Calculated properties

r2SCAN+rVV10 gives ZrO2 in the tetragonal P42/nmc structure with Tb replacing 6.25% of the cations, charge-balanced by vacancies on 1.56% of the O sites (stress-free, one quasi-random Zr30Tb2O63 cell) a mean Bader charge on Tb atoms of 2.22 e, a mean Bader charge on Zr atoms of 2.69 e and a mean Bader charge on O atoms of -1.35 e.